| Crystal | Symmetry | Case | Theory | Remark | Result |
|---|---|---|---|---|---|
| Al5 Mn1 | P2$_1$/m, no. 11 | neutral Al$_\text{i}$, 36-atom cell | r2SCAN+rVV10 | - | density of states within about 0.4 eV of the Fermi level 0.425 states/eV per atom |
| N2 Ti1 Zr1 | P4mm, no. 99 | S$_\text{N}$ (site 3 of 6), 1 in 24 | v2-sregTM | - | density of states within about 0.4 eV of the Fermi level 0.416 states/eV per atom |
| Ag2 Cu6 Ni3 Rh1 | I4mm, no. 107 | - | DFT-r2SCAN | - | density of states within about 0.4 eV of the Fermi level 0.851 states/eV per atom; spin polarisation near the Fermi level -45.97 %; largest spin moment on one atom 0.711 μB; energy of mixing from Rh2AgCu3 and Ni2AgCu3 in the P4/mmm structure 1.686 meV/atom |
| Ge1 Mg3 Rh3 | R-3m, no. 166 | - | OFR2 | - | density of states within about 0.4 eV of the Fermi level 0.223 states/eV per atom |
| Ba4 La1 Mg5 | P4/mmm, no. 123 | neutral Ba$_\text{La}$, 40-atom cell | DFT-PBEsol | - | density of states within about 0.4 eV of the Fermi level 0.998 states/eV per atom |
| Ge1 Ni6 Se8 Sn1 | Imm2, no. 44 | - | DFT-PBEsol | - | density of states within about 0.4 eV of the Fermi level 0.803 states/eV per atom; highest zone-centre vibration of the computed cell 254.3 cm⁻¹; energy of mixing from Ni3GeSe4 and Ni3SnSe4 in the Amm2 structure 2.260 meV/atom |
| Co1 Mn1 V6 | P4/mmm, no. 123 | - | r2SCAN+rVV10 | - | density of states within about 0.4 eV of the Fermi level 0.816 states/eV per atom |
| C1 Hf1 Nb1 Sn1 | P-3m1, no. 164 | neutral V$_\text{Hf}$, 32-atom cell | HISS | - | density of states within about 0.4 eV of the Fermi level 0.296 states/eV per atom |
| Zr4NbC4 | I4/m | Hf substituting for Zr, 1 in 16 | DFT-r2SCAN | - | density of states within about 0.4 eV of the Fermi level 0.401 states/eV per atom |
| Pd2 Si1 | P-62m, no. 189 | Mn$_\text{Si}$ (site 1 of 2), 5.56% Mn | DFT-PBEsol | - | density of states within about 0.4 eV of the Fermi level 0.276 states/eV per atom; spin polarisation near the Fermi level 6.62 %; net spin moment of the cell 4.551 μB; largest spin moment on one atom 3.918 μB |
| SrNiSiN | P4/nmm | - | DFT (LDA) | - | density of states within about 0.4 eV of the Fermi level 0.359 states/eV per atom |
| Co4 Ir1 Nb1 | F-43m, no. 216 | neutral N$_\text{i}$, 24-atom cell | r2SCAN+rVV10 | - | density of states within about 0.4 eV of the Fermi level 0.871 states/eV per atom; spin polarisation near the Fermi level -51.04 %; net spin moment of the cell 27.95 μB; largest spin moment on one atom 1.933 μB |
| As1 Hf1 P1 Zr1 | P-3m1, no. 164 | - | DFT-HSE06 | - | density of states within about 0.4 eV of the Fermi level 0.219 states/eV per atom |
| Fe4 In1 Zr3 | C2/m, no. 12 | - | TM | - | density of states within about 0.4 eV of the Fermi level 0.915 states/eV per atom |
| ZrNbB2 | C2 | Ga substituting for B (9-fold site), 1 in 14 | DFT-HSE06 | - | density of states within about 0.4 eV of the Fermi level 0.296 states/eV per atom |
| beta-MoGe$_2$ | - | - | DFT-HSE06 | doubtful: the average over energy may be far from the value at the Fermi level itself, and can even change the other way | density of states within about 0.4 eV of the Fermi level 0.113 states/eV per atom |
| Ga4AlN4P | Imm2 | neutral N-on-P antisite, 50-atom cell | DFT-r2SCAN | - | density of states within about 0.4 eV of the Fermi level 0.023 states/eV per atom |
| γ-CuTi-type TiAg | - | - | AM05 | - | density of states within about 0.4 eV of the Fermi level 0.581 states/eV per atom |
| C1 Hf2 S1 | R3m, no. 160 | - | DFT-r2SCAN | - | density of states within about 0.4 eV of the Fermi level 0.141 states/eV per atom |
| Ag1 Al1 | P-3, no. 147 | neutral V$_\text{Al}$, 36-atom cell | DFT-PBEsol | - | density of states within about 0.4 eV of the Fermi level 0.269 states/eV per atom |
| Al1 Cu4 Ti3 | Pmm2, no. 25 | - | DFT-PBEsol | - | density of states within about 0.4 eV of the Fermi level 0.677 states/eV per atom |
| Co1 Sn2 | I4/mcm, no. 140 | Pt$_\text{Sn}$, 1 in 16 | DFT-r2SCAN | - | density of states within about 0.4 eV of the Fermi level 0.613 states/eV per atom |
| Sc3GaO | P63/mmc | neutral Ga vacancy, 30-atom cell | optB88-vdW | - | density of states within about 0.4 eV of the Fermi level 0.973 states/eV per atom |
| Al1 N2 Si1 Ti4 | P-6m2, no. 187 | - | DFT-HSE06 | - | density of states within about 0.4 eV of the Fermi level 0.339 states/eV per atom |